Computed values

r2SCAN+U run on Ti4FeMgO10 [Amm2] finished: bulk modulus = 181 GPa